We ran DD-RSH-CAM on a Pd interstitial defect (Pd_i) in AlGaSb2 [P-4m2] (chemically ordered alloy) and found that its minimum Pd–Al interatomic distance in charge state 0 is 2.53 angstrom.